Calculations on a layer of N atoms adsorbed on Sc/Si-terminated ScSi(010) (lattice constants c < a < b) (simulation cell of 1.16 nm² in the surface plane) with RPBE//rev-vdW-DF2 (remark: not checked against measurements; the surface itself rearranges; lies above a mixture of thinner and denser layers in rev-vdW-DF2; the thin slab's top layer has slid) yield a mean formation energy per adsorbate (12.0 per nm², against N2(g)) of -0.77 eV.
Calculations on a Cp overlayer on the (0001) face of cobalt (simulation cell of 0.85 nm² in the surface plane) with rev-vdW-DF2 (remark: not checked against measurements; a forced packing, past saturation) yield a mean formation energy per adsorbate (4.7 per nm², against CH4(g) and H2(g)) of 5.48 eV.